compound, case, theory, remark, result
amorphous In-Ga-Zn oxide (In:Ga:Zn = 2:1:3), "In atom (bonded to 5 O and 1 H; to 5 O without the defect; 1.93 Å from the defect) at interstitial H (charge -1; as H on metal; nearest metals Ga at 1.6 Å, In at 1.9 Å, Zn at 2.7 Å, Zn at 3.0 Å and Ga at 3.2 Å)", HSE06 on r²SCAN geometries, "such values missed their lab check, which had only other elements; a learned potential made the glass; usually not the lowest form at this charge", quadrupole coupling constant C_Q of ¹¹⁵In 276 MHz
"In-Ga-Zn oxide (amorphous, 3:1:1 metal atomic ratio)", "In atom (bonded to 6 O; 3.54 Å from the defect) at an O vacancy holding one H (charge -1; as H on metal; the missing O was bonded to 3 In and 1 Zn; nearest metals In at 2.0 Å, Zn at 2.2 Å, In at 2.3 Å, In at 2.3 Å and Ga at 3.0 Å)", HSE06 on r²SCAN geometries, "such values missed their lab check, which had only other elements; a learned potential made the glass; it may ionize in a larger cell; metals trap two of the electrons, and in HSE06 such forms are almost never as stable as charge +1; includes a lasting rearrangement of the glass", quadrupole coupling constant C_Q of ¹¹⁵In -120 MHz
non-crystalline In-Zn oxide of metal composition In:Zn = 2:1, "In atom (bonded to 5 O; 3.99 Å from the defect) at an O vacancy (charge +2; the missing O was bonded to 3 In and 1 Zn; nearest metals In at 2.3 Å, In at 2.5 Å, In at 2.6 Å, In at 2.8 Å and Zn at 2.9 Å)", r²SCAN, "such values missed their lab check, which had only other elements; a learned potential made the glass; includes a lasting rearrangement of the glass", quadrupole coupling constant C_Q of ¹¹⁵In 220 MHz; EFG tensor asymmetry 0.54
"In-Ga-Zn oxide (amorphous, 2:1:2 metal atomic ratio)", "In atom (bonded to 6 O; 3.73 Å from the defect) at an O vacancy holding one H (charge -1; as H on metal; the missing O was bonded to 1 Ga and 3 Zn; nearest metals Zn at 1.7 Å, Ga at 2.1 Å, Zn at 2.5 Å, Zn at 2.8 Å and In at 2.8 Å)", HSE06 on r²SCAN geometries, "such values missed their lab check, which had only other elements; a learned potential made the glass; it may ionize in a larger cell; metals trap two of the electrons, and in HSE06 such forms are almost never as stable as charge +1", quadrupole coupling constant C_Q of ¹¹⁵In 215 MHz
non-crystalline InGaZnO4, "In atom (bonded to 5 O and 1 H; to 6 O without the defect; 1.83 Å from the defect) at an O vacancy holding one H (charge -1; as H on metal; the missing O was bonded to 3 In and 1 Zn; nearest metals In at 2.1 Å, In at 2.1 Å, In at 2.4 Å, Zn at 2.4 Å and Zn at 3.0 Å)", LAK on r²SCAN geometries, "such values missed their lab check, which had only other elements; a learned potential made the glass; it may ionize in a larger cell; metals trap two of the electrons, and in HSE06 such forms are almost never as stable as charge +1", quadrupole coupling constant C_Q of ¹¹⁵In -281 MHz
"In-Ga-Zn oxide (amorphous, 4:1:1 metal atomic ratio)", "In atom (bonded to 6 O and 1 H; to 7 O without the defect; 2.14 Å from the defect) at an O vacancy holding one H (charge -1; as H on metal; the missing O was bonded to 3 In and 1 Zn; nearest metals In at 1.9 Å, Zn at 2.2 Å, In at 2.3 Å, In at 2.5 Å and Ga at 3.2 Å)", LAK on r²SCAN geometries, "such values missed their lab check, which had only other elements; a learned potential made the glass; it may ionize in a larger cell; metals trap two of the electrons, and in HSE06 such forms are almost never as stable as charge +1", quadrupole coupling constant C_Q of ¹¹⁵In -221 MHz
"In-Ga-Zn oxide (amorphous, 10:1:1 metal atomic ratio)", "In atom (bonded to 6 O; 3.75 Å from the defect) at interstitial H (charge +1; as a hydroxyl; nearest metals In at 2.8 Å, Zn at 2.8 Å, In at 2.9 Å, Ga at 3.4 Å and In at 3.7 Å)", HSE06 on r²SCAN geometries, "such values missed their lab check, which had only other elements; a learned potential made the glass; includes a lasting rearrangement of the glass", quadrupole coupling constant C_Q of ¹¹⁵In -200 MHz
non-crystalline In-Ga oxide of metal composition In:Ga = 1:5, "In atom (with a share of the trapped electrons; neighbours O at 2.10, 2.19, 2.23 and 2.28 Å; nearest metal Ga at 2.62 Å; 4.56 Å from the defect) at interstitial H (charge -1; as a hydroxyl; nearest metals Ga at 2.5 Å, Ga at 2.5 Å, Ga at 2.6 Å, Ga at 2.6 Å and Ga at 3.0 Å)", HSE06 on r²SCAN geometries, "such values missed their lab check, which had only other elements; a learned potential made the glass; metals trap two of the electrons, and in HSE06 such forms are almost never as stable as charge +1", quadrupole coupling constant C_Q of ¹¹⁵In 357 MHz; EFG tensor asymmetry 0.34
amorphous In-Ga-Zn oxide (In:Ga:Zn = 2:3:1), "In atom (bonded to 5 O at 2.05 to 2.41 Å), defect-free, quenched sample 5", r²SCAN, "such values missed their lab check, which had only other elements; a learned potential made the glass", quadrupole coupling constant C_Q of ¹¹⁵In -207 MHz; EFG tensor asymmetry 0.48
non-crystalline In-Ga oxide of metal composition In:Ga = 1:2, "In atom (bonded to 6 O; 2.80 Å from the defect) at interstitial H (charge +1; as a hydroxyl; nearest metals Ga at 2.4 Å, Ga at 2.5 Å, In at 2.5 Å, Ga at 2.6 Å and In at 2.8 Å)", LAK on r²SCAN geometries, "such values missed their lab check, which had only other elements; a learned potential made the glass", quadrupole coupling constant C_Q of ¹¹⁵In 235 MHz
non-crystalline In2O3, "In atom (bonded to 5 O; to 6 O without the defect; 2.11 Å from the defect) at an O vacancy with one H 2.8 Å away (charge -1; as H on metal; the missing O was bonded to 4 In; the metals nearest to the vacant site are In at 1.8 Å, In at 2.1 Å, In at 2.1 Å, In at 2.6 Å and In at 3.7 Å)", r²SCAN, "such values missed their lab check, which had only other elements; a learned potential made the glass; it may ionize in a larger cell; metals trap two of the electrons, and in HSE06 such forms are almost never as stable as charge +1", quadrupole coupling constant C_Q of ¹¹⁵In 280 MHz; EFG tensor asymmetry 0.89
"In-Ga-Zn oxide (amorphous, 1:3:6 metal atomic ratio)", "In atom (bonded to 5 O at 2.08 to 2.36 Å), pristine, quenched model 6", r²SCAN, "such values missed their lab check, which had only other elements; a learned potential made the glass", quadrupole coupling constant C_Q of ¹¹⁵In 285 MHz; EFG tensor asymmetry 0.33
"In-Ga-Zn oxide (amorphous, 3:2:1 metal atomic ratio)", "In atom (bonded to 6 O; 3.78 Å from the defect) at interstitial H (charge +1; as a hydroxyl; nearest metals In at 2.5 Å, Zn at 2.5 Å, Zn at 2.8 Å, In at 2.9 Å and In at 3.0 Å)", LAK on r²SCAN geometries, "such values missed their lab check, which had only other elements; a learned potential made the glass", quadrupole coupling constant C_Q of ¹¹⁵In 159 MHz
non-crystalline In-Zn oxide of metal composition In:Zn = 5:1, "In atom (with a share of the trapped electrons; neighbours O at 2.16, 2.26, 2.28 and 2.29 Å; nearest metal In at 2.86 Å; 1.73 Å from the defect) at an O vacancy with one H 2.1 Å away (charge -1; as H on metal; the missing O was bonded to 3 In; the metals nearest to the vacant site are In at 1.7 Å, In at 1.8 Å, In at 2.2 Å, In at 3.6 Å and In at 3.9 Å)", r²SCAN, "such values missed their lab check, which had only other elements; a learned potential made the glass; the structure isn't a minimum in HSE06; metals trap two of the electrons, and in HSE06 such forms are almost never as stable as charge +1; the sign means little, as η is near 1", quadrupole coupling constant C_Q of ¹¹⁵In -156 MHz; EFG tensor asymmetry 0.90
non-crystalline In-Ga oxide of metal composition In:Ga = 2:1, "In atom (bonded to 5 O; to 6 O without the defect; 2.31 Å from the defect) at an O vacancy (charge 0; the missing O was bonded to 4 In; nearest metals In at 1.7 Å, In at 1.9 Å, In at 2.3 Å, In at 2.4 Å and Ga at 3.5 Å)", r²SCAN, "such values missed their lab check, which had only other elements; a learned potential made the glass; it may ionize in a larger cell", quadrupole coupling constant C_Q of ¹¹⁵In 185 MHz; EFG tensor asymmetry 0.21
amorphous In-Ga oxide (In:Ga = 1:1), "In atom (bonded to 6 O; 3.70 Å from the defect) at an O vacancy with one H 2.6 Å away (charge -1; as H on metal; the missing O was bonded to 2 In and 1 Ga; the metals nearest to the vacant site are Ga at 1.6 Å, In at 1.9 Å, In at 2.0 Å, Ga at 3.6 Å and In at 3.7 Å)", r²SCAN, "such values missed their lab check, which had only other elements; a learned potential made the glass; metals trap two of the electrons, and in HSE06 such forms are almost never as stable as charge +1; the sign means little, as η is near 1", quadrupole coupling constant C_Q of ¹¹⁵In -156 MHz; EFG tensor asymmetry 0.96
amorphous In-Ga-Zn oxide (In:Ga:Zn = 1:4:1), "In atom (bonded to 5 O; to 4 O without the defect; 2.67 Å from the defect) at interstitial H (charge -1; as a hydroxyl; nearest metals Ga at 2.5 Å, In at 2.7 Å, In at 2.8 Å, In at 3.2 Å and Ga at 3.2 Å)", r²SCAN, "such values missed their lab check, which had only other elements; a learned potential made the glass; metals trap two of the electrons, and in HSE06 such forms are almost never as stable as charge +1; the sign means little, as η is near 1", quadrupole coupling constant C_Q of ¹¹⁵In -147 MHz; EFG tensor asymmetry 0.96
"In-Ga-Zn oxide (amorphous, 1:1:4 metal atomic ratio)", "In atom (with a share of the trapped electrons; neighbours O at 2.04, 2.10 and 2.30 Å; nearest metal Zn at 2.73 Å; 1.82 Å from the defect) at an O vacancy holding one H (charge -1; as H on metal; the missing O was bonded to 1 In and 2 Zn; nearest metals Zn at 1.6 Å, Zn at 1.8 Å, In at 1.8 Å, In at 2.8 Å and Zn at 2.8 Å)", r²SCAN, "such values missed their lab check, which had only other elements; a learned potential made the glass; metals trap two of the electrons, and in HSE06 such forms are almost never as stable as charge +1", quadrupole coupling constant C_Q of ¹¹⁵In 313 MHz; EFG tensor asymmetry 0.79
"In-Ga-Zn oxide (amorphous, 4:2:3 metal atomic ratio)", "In atom (bonded to 6 O; 3.84 Å from the defect) at an O vacancy (charge +2; the missing O was bonded to 1 In, 1 Ga and 1 Zn; nearest metals In at 2.3 Å, Zn at 2.7 Å, Zn at 2.7 Å, Ga at 3.2 Å and Ga at 3.4 Å)", HSE06 on r²SCAN geometries, "such values missed their lab check, which had only other elements; a learned potential made the glass; includes a lasting rearrangement of the glass", quadrupole coupling constant C_Q of ¹¹⁵In -259 MHz
amorphous In-Ga oxide (In:Ga = 3:1), "In atom (bonded to 6 O; to 5 O without the defect; 3.76 Å from the defect) at interstitial H (charge -1; as H on metal; nearest metals Ga at 1.6 Å, In at 2.4 Å, In at 3.1 Å, In at 3.3 Å and Ga at 3.6 Å)", LAK on r²SCAN geometries, "such values missed their lab check, which had only other elements; a learned potential made the glass; usually not the lowest form at this charge; includes a lasting rearrangement of the glass", quadrupole coupling constant C_Q of ¹¹⁵In 223 MHz
non-crystalline In-Zn oxide of metal composition In:Zn = 1:1, "In atom (bonded to 6 O at 2.14 to 2.26 Å), pristine, quenched model 5", HSE06 on r²SCAN geometries, "such values missed their lab check, which had only other elements; a learned potential made the glass", quadrupole coupling constant C_Q of ¹¹⁵In -86 MHz
"In-Ga-Zn oxide (amorphous, 1:3:2 metal atomic ratio)", "In atom (with a share of the trapped electrons; neighbours O at 2.15, 2.20, 2.31 and 2.61 Å; nearest metal In at 2.87 Å; 5.34 Å from the defect) at interstitial H (charge -1; as a hydroxyl; nearest metals Ga at 2.4 Å, Zn at 2.5 Å, In at 2.6 Å, Zn at 2.8 Å and Zn at 2.8 Å)", r²SCAN, "such values missed their lab check, which had only other elements; a learned potential made the glass; metals trap two of the electrons, and in HSE06 such forms are almost never as stable as charge +1", quadrupole coupling constant C_Q of ¹¹⁵In -406 MHz; EFG tensor asymmetry 0.46
"In-Ga-Zn oxide (amorphous, 5:1:3 metal atomic ratio)", "In atom (bonded to 6 O at 2.05 to 2.51 Å), pristine, quenched model 5", HSE06 on r²SCAN geometries, "such values missed their lab check, which had only other elements; a learned potential made the glass", quadrupole coupling constant C_Q of ¹¹⁵In 261 MHz
non-crystalline In-Zn oxide of metal composition In:Zn = 1:2, "In atom (bonded to 6 O; 2.74 Å from the defect) at interstitial H (charge +1; as a hydroxyl; nearest metals Zn at 2.2 Å, In at 2.5 Å, In at 2.7 Å, Zn at 2.8 Å and Zn at 2.9 Å)", LAK on r²SCAN geometries, "such values missed their lab check, which had only other elements; a learned potential made the glass", quadrupole coupling constant C_Q of ¹¹⁵In -288 MHz